Calculated properties

According to DFT-HSE06, Ca2GaSiAs (space group P63/mmc) has a calculated Eg of 0.00 eV.
At the DFT-r2SCAN level, KRuO3 (space group P63/mmc) shows a magnetic moment per atom of 0.00 μ_B/atom.